First-principles data

Calculations on a neutral vacancy on the Hf sublattice (14-fold site) in Hf6Zr2Mn (space group P-62m) (27-atom supercell, elemental reference states) with DFT (r2SCAN) yield a ΔE_f of 2.69 eV.